Q: What does r2SCAN meta-GGA give for a random alloy of Gd0.5Ho1.5Ti2O7 [Fd-3m]?
A: The average magnitude of the local Gd spin moment (atomic spheres, Ho 4f moments excluded) is 6.83 μ_B.